crystal & symmetry & functional & result \\
\hline
monoclinic LiAgLuBiTe₄ & P2/m, monoclinic & r2SCAN meta-GGA & mean Li–neighbor distance (6 nearest neighbors) 3.095 Å; mean Ag–neighbor distance (6 nearest neighbors) 3.018 Å \\
monoclinic NaLiScMnSe₄ & P2/m, monoclinic & r2SCAN meta-GGA & mean Li–neighbor distance (6 nearest neighbors) 2.892 Å; mean Na–neighbor distance (6 nearest neighbors) 2.873 Å \\
Li2LaYTe4 & P2/m & r2SCAN meta-GGA & mean Li–neighbor distance (6 nearest neighbors) 3.099 Å \\